Computed values

| formula | system | method | remark | result |
|---|---|---|---|---|
| OH-terminated α-cristobalite SiO2(101) bearing 4.9 single Si–OH groups per square nanometer | Sn atom (in C6H18N3O3Sn; bonded to 3 N, and to O of the surface) of the adsorbed product of the step O-Sn(NMe2)3* + O3 → O-Sn(NMe2)2(NMeCH2-OOOH)* (earlier: Sn(NMe2)4 binds at O-H and loses NMe2 as HNMe2), areal coverage of 0.61 per square nanometer | r²SCAN ΔSCF on r²SCAN+rVV10 geometries | its lab check passed, but had no case like this; its calibration, in a metal, may not carry over; the product may have lower forms | EB(Sn 3d5/2) (adsorbate-free surface E_vac = 0, calibrated to one experimental line) 492.81 eV |
| gaseous tetrakis(tert-butoxo)tin (Sn(OtBu)4) | Sn atom (bonded to 4 O), one molecule in free space | PBEsol ΔSCF on r²SCAN+rVV10 geometries | its calibration, in a metal, may not carry over | Sn 3d5/2 binding energy (referenced to the vacuum level, calibrated to one measured line) 491.99 eV |
| a-Al2O3/SnO(001) heterostructure | mean line of the regular Sn atoms inside the SnO in a stack | HSE06 ΔSCF on HSE06+D3(BJ) geometries | one small model of the interface | Sn 3d5/2 core-level binding energy with respect to the valence band maximum of SnO, calibrated against one experimental line 486.42 eV |
| a-Al2O3/a-InGaZnO4 stack | added Sn atom (bonded to 5 O at 1.97 to 2.11 Å; 1.0 Å into the amorphous InGaZnO4 from the interface) at Sn on Ga's site with added H (charge +2; 0.5 Å into the amorphous InGaZnO4 from the interface) in a stack | r²SCAN ΔSCF on HSE06 geometries | atoms' shifts narrowly missed their lab check; one small model of the interface; includes a wider rearrangement of the stack; atoms move off their sites | ECL(Sn 3d5/2) − E_VBM(a-InGaZnO4) on a binding-energy scale calibrated to one measured line 485.39 eV |